Simulation summary

1. tetragonal CaPd5Sn (P4/mmm): DFT-r2SCAN small-sphere absorption in water over the 400–700 nm range 18 μm²/μm³, small-sphere absorption in water over the 700–1350 nm range 6.0 μm²/μm³